DFT results

Ag2CuBi (P3m1) was studied in MACE-MPA-0 (machine-learned potential), where its wavenumber of the lowest-lying optical phonon at the Brillouin zone centre (negative if imaginary) equals 34.67 cm^-1.